DFT results

compound & case & theory & remark & result \\
\hline
cubic SiC (3C, F-43m) with 3.7% of the carbon atoms replaced by antimony (1.8×10²¹ cm⁻³) & neutral dopants on a regular lattice, r2SCAN cell of the dopant-free crystal, SOC off & LAK on r2SCAN geometries & not checked against measurements & number of free electrons per dopant 1 \\
SnO$_{2}$ (P42/mnm) doped on the Sn site at an atomic ratio Sb/(Sb + Sn) = 2.08% (5.7×10²⁰ cm⁻³) & neutral dopants on a regular lattice, r2SCAN cell of the dopant-free crystal, SOC off & LAK on r2SCAN geometries & not checked against measurements & number of free electrons per dopant 1 \\
F-43m GaAs with [S_As] = 1.4×10²¹ cm⁻³ (6.25% of As sites) & neutral dopants on a regular lattice, r2SCAN cell of the dopant-free crystal, SOC off & HSE06 on r2SCAN geometries & not checked against measurements & number of free electrons per dopant 1; calculated band gap of the undoped host 1.300 eV \\
heavily germanium-doped β-Ga$_{2}$O$_{3}$ (C2/m) with dopants occupying 8.33% of the gallium sites (3.2×10²¹ atoms/cm³) & periodically repeated neutral dopants, site with 4 O neighbors and point symmetry m, r2SCAN lattice constants of the pristine host, no SOC & HSE06 on r2SCAN geometries & not checked against measurements; another form is close in energy, and other methods may prefer it & number of free electrons per dopant 1 \\
P6₃mc phase of ZnO with 1.39% of its zinc atoms replaced by antimony (5.9×10²⁰ cm⁻³) & periodic impurity array (q = 0), undoped r2SCAN latt. params., site sym. 3m, w/o SOC & LAK on r2SCAN geometries & not checked against measurements; another form is close in energy, and other methods may prefer it; one dopant per cell can't show mixed charge states & number of free electrons per dopant 1 \\